First-principles data

We ran DFT-r2SCAN on interstitial Ni in amorphous MgAl2O4 (in the +1 charge state, mean over the most stable site of each cell) (remark: a learned potential made the glass) and found that its Bader charge of Ni is 0.66 e and its net magnetic moment (spin) is 1 Bohr magnetons.
We ran DFT-r2SCAN on PtAl2 (Fm-3m) (fluorite phase, (111)[11-2] shear deformation with the remaining strain components free to relax) (remark: past the first instability in r2SCAN) and found that its minimum eigenvalue of the acoustic tensor at 17.5% shear strain is -2.5 GPa, its minimum eigenvalue of the acoustic tensor at 21% shear strain is -15.1 GPa and its minimum eigenvalue of the acoustic tensor at 31.5% shear strain is -13.4 GPa.
We ran DFT-HSE06 on the point defect Ga(La) in A-La2O3 and found that its nearest-neighbour Ga–O distance, charge state +3 is 1.84 Å, its Δr(Ga) from the lattice site, q = +3 is 0.54 Å, its nearest-neighbour Ga–O distance, charge state +2 is 1.84 Å, its Δr(Ga) from the lattice site, q = +2 is 0.56 Å, its nearest-neighbour Ga–O distance, charge state 0 is 1.86 Å and its Δr(Ga) from the lattice site, q = 0 is 0.78 Å.
When V_O defect in the interface region of a-ZrO2 on a-SiO2 (within a-ZrO2, 2.0 Å beyond interface 2, first shell of 3 Zr) is calculated with TASK (remark: one site in one model; not converged with the cell's size; a lower structure may be missing; the same calculation in HSE06 missed its lab check), the U_eff = E(q+1) + E(q−1) − 2E(q) at q = +1 is -0.46 eV.
When the aqueous cleavage of the B-O bond of BF2-OSi(OH)3 (a cluster model of borosilicate glass) by HF with HCl (3 further explicit waters, etchant at 1 mol/L, its parts already together, associative path) is calculated with ωB97M-V/SMD//B3LYP-D4 (remark: this method missed its lab check; rough, as its top isn't a saddle), the electronic part (gas phase) of the Gibbs activation barrier at 25 °C is 27.7 kJ/mol, the implicit solvation contribution to the free energy barrier at 25 °C is 59.2 kJ/mol, the zero-point correction to the Gibbs free energy barrier at 25 °C is -11.8 kJ/mol, the thermal enthalpy term ΔH‡_therm of the Gibbs energy of activation at 25 °C is 5.0 kJ/mol and the activation entropy term −TΔS‡ at 25 °C is -12.8 kJ/mol.
When TS1 for Zr–O bond cleavage in Zr(OH)3-OZr(OH)3 (ZrO2 cluster model) by aqueous HF2⁻ (1 further explicit water, etchant at 1 mol/L, a path on which the metal first binds the new group; at this point: Zr-F forms) is calculated with ωB97M-V/SMD//B3LYP-D4, the Zr–O(leaving group) Wiberg bond index is 0.88, the intrinsic atomic orbital (IAO) charge on the Zr center is 1.79 e, the partial charge on the leaving oxygen from intrinsic atomic orbital analysis is -0.84 e and the Wiberg bond order (WBO) of the forming zirconium–fluorine bond is 0.05.
We ran HSE06 on r²SCAN geometries on an O atom (bonded to 1 Ga and 3 Zn at 1.88 to 2.05 Å) in a-In–Ga–Zn–O with cation ratio In:Ga:Zn = 1:1:4 (quenched sample no. 6, free of defects) (remark: such values missed their lab check; a learned potential made the glass) and found that its ¹⁷O NMR quadrupolar coupling parameter C_Q is 2.79 MHz.
When the point defect As(O) in WO3 (P21/c) (Wyckoff 4e, CN = 2 (W), ⟨d⟩ = 1.91 Å, μ = μ(pure element) for each species) is calculated with rev-vdW-DF2 with HSE06 band edges (remark: a lower state may be missing; an unsure finite-size correction; not checked against measurements), the defect formation energy at mid-gap is -1.31 eV and the favored charge state for the Fermi level at the gap center is 7 e.